First-principles data

We ran r2SCAN+rVV10 on a top Mg atom (originally bonded to 5 O) carrying 2 Cl and 1 N2H4 (the surface has 2 H on its O atoms) on unpassivated MgO(100) surface (A = 1.41 nm² per surface cell) (remark: a state may be metastable) and found that its atoms-in-molecules (AIM) Bader charge of Mg is 1.72 e, its summed ligand Bader charge is -1.83 e, its distance the Mg atom is displaced outwards is 1.99 Å, its d_min(Mg–surface) is 1.96 Å and its number of remaining Mg–surface bonds is 1.

When a top Mg atom (originally bonded to 5 Cl) carrying 1 SMe2 on MgCl2(10-14) (1.56 nm² cell) is calculated with r2SCAN+rVV10, the atoms-in-molecules (AIM) Bader charge of Mg is 1.73 e, the summed ligand Bader charge is 0.02 e, the distance the Mg atom is displaced outwards is 0.34 Å, the d_min(Mg–surface) is 2.43 Å and the number of remaining Mg–surface bonds is 5.